Simulation summary

Crystal  Symmetry  System  Theory  Remark  Calculated band gap [eV]
BaCa2NP  P4/mmm  at 3 GPa  HSE06 hybrid DFT  -  0.46
NiAlPt  P3m1, no. 156  -  DFT (PBEsol)  -  0.00
MgLa2NiIn  P4/mmm  +3% shear strain between [110] and [001]  r2SCAN+SOC  -  0.00
LiLuSSe  C2/m, no. 12  -  TM  -  1.91
Ti6Ga2Se  Fm-3m  -  HISS+SOC  doubtful: the gap is so narrow that the bands may be crossed or inverted  0.03
LaHO2  P21/m  -  HSE06 hybrid DFT  -  5.48
Ge2SiN4  I-42d  +1% uniaxial strain along [001]  evGW0@PBEsol  -  4.52
In2K2S3Te  C2, no. 5  -  HSEsol  -  2.68